α-cristobalite SiO2(101) with 4.9 F per nm², C atom (in C6H18N3Zr; bonded to 3 H and N; one of 6 alike) of reacted Zr(NMe2)4 (split into C6H18FN3Zr (with F from the slab, on O and Si) and C2H6N (on Si)), coverage 0.61 per nm²
functional: r²SCAN ΔSCF on r²SCAN+rVV10 geometries
remark: its lab check passed, but had no case like this; other products may be lower
C 1s core ionization energy (relative to the vacuum level of the surface with no adsorbate, calibrated using one experimental peak): 292.04 eV